| compound | functional | remark | upper limit of log10 k∞ (k∞ in s⁻¹) at 200 °C | upper limit of log10 k∞ (k∞ in s⁻¹) at 300 °C | upper limit of log10 k∞ (k∞ in s⁻¹) at 400 °C |
|---|---|---|---|---|---|
| gas-phase reaction [La(OMe)3]2 → 2 La(OMe)3 | a collision-limit estimate on ωB97M(2)//PBE0-D3(BJ) | not checked against measurements | -4.5 | -0.3 | 2.6 |